First-principles data

formula	space group	system	method	remark	principal ¹⁷O hyperfine value (smallest in size) [MHz]	principal ¹⁷O hyperfine value (middle in size) [MHz]	principal ¹⁷O hyperfine value (largest in size) [MHz]	core-polarization part of the isotropic ¹⁷O hyperfine coupling [MHz]
HfO2	Pca21	Si on Hf's site next to a vacancy of O, charge -1, spin 1/2, on the O site with 3 Hf at a mean 2.10 Å, about C1 symmetry, nucleus: O with 3 Hf at 2.05 to 2.11 Å, 3.01 Å from the atom with the most spin	hybrid DFT (HSE06)	the electron may be partly the host's own	-9.21	-9.28	-13.7	0.83
bixbyite Y₂O₃	-	hydrogen interstitial defect next to calcium substituting for yttrium (Hᵢ–Ca_Y), charge -1, spin 1/2, on the Y site with 6 O at a mean 2.28 Å, about C1 symmetry, nucleus: O with 4 Y at 2.26 to 2.31 Å and 1 H at 2.51 Å, 2.51 Å from the atom with the most spin	hybrid DFT (HSE06)	this charge is never the stable one	-6.35	-6.51	-32.2	7.12
corundum (Al₂O₃)	-	hydrogen interstitial defect next to hafnium substituting for aluminum (Hᵢ–Hf_Al), charge -1, spin 1/2, about C1 symmetry, nucleus: O with 3 Al at 1.81 to 1.91 Å and 1 Hf at 2.09 Å, 2.09 Å from the atom with the most spin	hybrid DFT (HSE06)	-	6.50	8.03	-8.91	2.66
HfZrO₄	Pc, monoclinic	magnesium substituting for hafnium next to fluorine substituting for oxygen (MgHf–FO), polar orthorhombic phase, Hf and Zr in alternate (001) planes, charge 0, spin 1/2, on the O site with 1 Hf and 2 Zr at a mean 2.11 Å, about C1 symmetry, nucleus: O with 1 Hf at 2.00 Å, 1 Zr at 2.10 Å and 1 Mg at 2.16 Å, 2.63 Å from the atom with the most spin	hybrid DFT (HSE06)	this charge is never the stable one	-1.37	-1.64	-26.6	6.86
sinoite (Si₂N₂O)	-	carbon substituting for nitrogen next to carbon substituting for nitrogen (CN–CN), charge -1, spin 1/2, about C1 symmetry, nucleus: O with 2 Si at 1.61 to 1.63 Å, 2.79 Å from the atom with the most spin	hybrid DFT (HSE06)	-	-10.7	-10.8	-17.0	1.26
MgO	Fm-3m	B on Mg's site next to F on O's site, charge -1, spin 1/2, about Cs symmetry, nucleus: O with 1 B at 1.41 Å and 5 Mg at 2.01 to 2.42 Å, 1.41 Å from the atom with the most spin	hybrid DFT (HSE06)	-	0.99	2.64	-43.6	11.6
hafnon (HfSiO₄)	-	yttrium substituting for hafnium next to nitrogen substituting for oxygen (YHf–NO), charge 0, spin 1, about Cs symmetry, nucleus: O with 1 Si at 1.58 Å, 1 Hf at 2.13 Å and 1 Y at 2.38 Å, 2.61 Å from the atom with the most spin	hybrid DFT (HSE06)	-	1.15	-1.52	-8.32	3.04
monoclinic ZrO2	P21/c	Hf on Zr's site next to interstitial O, charge -1, spin 1/2, about C1 symmetry, nucleus: O with 2 O at 2.04 to 2.33 Å and 3 Zr at 2.11 to 2.35 Å, part of the defect and with the most spin	hybrid DFT (HSE06)	this charge is never the stable one	40.6	41.4	-251	85.4
monoclinic Ga₂O₃	-	lithium substituting for gallium next to aluminum substituting for gallium (LiGa–AlGa), charge 0, spin 1, on the Ga site with 4 O at a mean 1.84 Å and the Ga site with 6 O at a mean 2.00 Å, about C1 symmetry, nucleus: O with 1 Ga at 1.90 Å, 1 Al at 1.94 Å and 1 Li at 1.98 Å, 3.06 Å from the atom with the most spin	hybrid DFT (HSE06)	-	32.7	34.2	-154	53.2
wurtzite ZnO	P63mc	Cu on Zn's site next to S on O's site, charge +1, spin 1, about Cs symmetry, nucleus: O with 4 Zn at 1.95 to 1.98 Å, 5.39 Å from the atom with the most spin	hybrid DFT (HSE06)	-	-0.80	-0.81	-5.61	1.30